[r2SCAN+rVV10] non-crystalline ZrSiO4, reaction Si-O + H2O → Si-OH + H-O of one molecule with one Si-O bond, at one 1.64 Å bond picked as typical, with the attacked Si bonded to 4 O, and the leaving O to 1 Si and 2 Zr at angles of 113° and 132° to the bond, with the molecule beside it, before it reacts (remark: a learned potential made the glass; other bonds change too): separation between the Si under attack and the departing O = 1.65 Å, internuclear distance r between the attacked silicon and the oxygen of the attacking molecule = 3.48 Å, interatomic distance between the reacting molecule's O and the migrating H = 0.99 Å, separation between the departing oxygen and the hydrogen being transferred = 4.46 Å
[PBE0-D3(BJ)//ωB97X-D3(BJ)] gas-phase dissociative ionization e⁻ + AuMe3(PMe3) → AuMe3 + PMe3⁺ + 2 e⁻ (remark: not checked against measurements): thermodynamic threshold energy at 0 K = 9.48 eV
[PBEsol] antipolar Pbca-HfO2 with 3.12% of the host cations replaced by calcium and 1.56% of the oxygen sites left vacant to compensate, lattice-matched to the polar phase's (001) plane under -3% biaxial strain, own minimum-energy orientation, cation disorder from a single Hf31CaO63 SQS (remark: not checked against measurements): total energy relative to the ferroelectric orthorhombic (Pca2_1) film = -86.3 meV per formula unit
[r2SCAN] amorphous In2O3 (a-In2O3), In atom (neighbours O at 2.05, 2.08, 2.12 and 2.33 Å; nearest metal In at 3.26 Å; 2.1 Å from the defect) with the most spin in its sphere at an O vacancy holding one H (charge 0; as H on metal; the missing O was bonded to 3 In; nearest metals In at 1.6 Å, In at 2.1 Å, In at 2.4 Å, In at 3.1 Å and In at 3.8 Å) (remark: a learned potential made the glass; this form is never the stable one in HSE06): s-projected atomic spin population (PAW sphere) = 0.054 electrons, α minus β p-electron population in the atom's PAW sphere = 0.057 electrons, d-orbital spin population in the atom's PAW sphere = 0.008 electrons